{"compound": "orthorhombic CaPtSb", "space_group": "Pnma", "method": "r²SCAN+rVV10", "volume [Å³ per atom]": 22}
{"compound": "orthorhombic perovskite YGaO3", "method": "r²SCAN", "shear modulus [GPa]": 94, "Young's modulus [GPa]": 244}
{"compound": "hexagonal BaCdPb", "space_group": "P63/mmc", "method": "r²SCAN+rVV10", "calculated band gap [eV]": 0.0}
{"compound": "rhombohedral YAlH3F9", "space_group": "R3", "method": "HSE", "calculated least direct gap [eV]": 10.04}
{"compound": "tetragonal CaYb2I6", "space_group": "P42/m", "method": "r²SCAN", "density [g/cm³]": 3.64, "energy above competing phases [meV/atom]": 25, "cohesive energy [eV/atom]": 3.29}
{"compound": "tetragonal Li2SrTiO4", "space_group": "I-42m", "method": "HSE", "volume [Å³ per atom]": 12}
{"compound": "orthorhombic GdPd2Al", "space_group": "Pnma", "method": "r²SCAN", "remark": "the magnetic order is undecided", "largest atomic moment [μB]": 7.10, "magnetisation [T]": 1.15, "size of the spin polarisation at Fermi level [%]": 3, "lead of parallel spins over the best other order [meV per magnetic atom]": 2}
{"compound": "monoclinic Be5(BF4)2F8", "space_group": "C2", "method": "r²SCAN", "electronic permittivity by r2SCAN": 1.79}
{"compound": "TlNi2SbTe2", "space_group": "P63/mmc", "method": "r²SCAN", "density [g/cm³]": 8.31, "energy above competing phases [meV/atom]": 17, "cohesive energy [eV/atom]": 3.34, "states at Fermi level [per eV per atom]": 0.47}
{"compound": "cubic In6Ge2OsO8", "space_group": "Fm-3m", "method": "GGA-PBE", "volume [Å³ per atom]": 16}
{"compound": "orthorhombic Na3AlP2", "space_group": "Ibam", "method": "LAK", "formation energy [eV per atom]": -0.7}
{"compound": "orthorhombic CaP2O3N2", "space_group": "Pmc21", "method": "GGA-PBE", "magnetic moment [μB per atom]": 0.0}